Simulation summary

r²SCAN on r²SCAN+rVV10 geometries run on bare Rh(111) surface, Ti atom (bonded to 4 O, and to Rh of the surface) of intact adsorbed Ti(OMe)4, θ = 1.01 nm⁻² finished: Bader charge of Ti (ground state) = 2.02 e, Bader charge of Ti (with the core hole, counting its charge) = 1.70 e, adsorbate's gain of Bader electrons with the core hole (which overstates the charge transfer) = 1.07